Computed values

Q: What does TASK give for substitutional iron (Fe_In) near the interface in an amorphous HfO₂-on-In₂O₃ stack, both layers amorphous (3.0 Å into the amorphous In2O3 from interface 1) (remark: one site in one model; shallow levels aren't counted; includes a wider rearrangement of the stack)?
A: The thermodynamically stable charge state with E_F at the valence band maximum of amorphous In₂O₃ is 3 e and the q(E_F = E_CBM), a-In₂O₃ is 0.00 e.